Compound & Space group & System & Functional & Remark & Result \\
\hline
PtAgCuAl9 & P4mm & neutral Al-on-Pt antisite, 48-atom cell & PBEsol & - & density of states within about 0.4 eV of the Fermi level 0.297 states/eV per atom \\
tetragonal SrZn4Ge3 & P4/mmm & neutral Sr vacancy, 32-atom supercell & r2SCAN+SOC & - & density of states within about 0.4 eV of the Fermi level 0.234 states/eV per atom \\
orthorhombic RuPd5GeSi2 & Amm2 & neutral Si vacancy, 36-atom supercell & HSE06 & - & density of states within about 0.4 eV of the Fermi level 0.361 states/eV per atom \\
triclinic Pt5S4Se3Te3 & P1 & - & r2SCAN+D3(BJ) & - & density of states within about 0.4 eV of the Fermi level 0.227 states/eV per atom \\
rhombohedral Ca4Pd2Au & R-3m & neutral Pd vacancy, 28-atom supercell & PBEsol & - & density of states within about 0.4 eV of the Fermi level 0.554 states/eV per atom \\
monoclinic La8Al2Sb2Se3S & C2/m & - & r2SCAN & - & density of states within about 0.4 eV of the Fermi level 0.504 states/eV per atom; energy of mixing from La4AlSbSe2 and La4AlSbS2 in the P2/m structure 0.950 meV/atom \\
Fe3Al & Fm-3m & Pt substituting for Fe (next to 4 Al and 4 Fe), 16.7% Pt & r2SCAN & - & density of states within about 0.4 eV of the Fermi level 0.627 states/eV per atom; spin polarisation near the Fermi level -44.16 %; net spin moment of the cell 12.45 μB; largest spin moment on one atom 2.816 μB \\
trigonal HfZr2Se3Te3 & P3m1 & neutral Te vacancy (site 2 of 3), 36-atom supercell & MS1 & - & density of states within about 0.4 eV of the Fermi level 0.321 states/eV per atom \\
Cu4Sn3Bi & Pmm2 & - & vdW-DF-cx & - & density of states within about 0.4 eV of the Fermi level 0.373 states/eV per atom \\
rhombohedral Ta4Nb3C7 & R-3m & substitutional Ti on the Ta site (site 1 of 2), doped with 25% titanium & vdW-DF & - & density of states within about 0.4 eV of the Fermi level 0.341 states/eV per atom \\
FePt4PdP & P4/mmm & neutral O interstitial, 28-atom cell & PBEsol & not the ground state & density of states within about 0.4 eV of the Fermi level 0.657 states/eV per atom; spin polarisation near the Fermi level -40.14 %; net spin moment of the cell 17.06 μB; largest spin moment on one atom 3.322 μB \\
trigonal Sn2Si9C & P3m1 & neutral native Si interstitial, 36-atom supercell & TM & - & density of states within about 0.4 eV of the Fermi level 0.123 states/eV per atom \\